Simulation summary

Ga₂AlInAsSb₃ (space group Cm, #8) | MACE-MPA-0 (machine-learned potential) | formation energy per atom -0.18 eV/atom